Calculated properties

Within r²SCAN+rVV10, an S/S-interfaced GaSe-type In2SSe bilayer, atomic planes Se-In-In-S-S-In-In-Se from the bottom, sliding AbbA BccB to AbbA CaaC (sites lettered from the bottom, anions in capitals) (remark: not checked against measurements) is found to have an interlayer sliding barrier per unit area of 1.691 meV/Å^2, a max. interlayer shear stress of 376 MPa, a single-layer 2D elastic constant C11 of 63.2 N/m and a single-layer 2D elastic constant C12 of 18.8 N/m.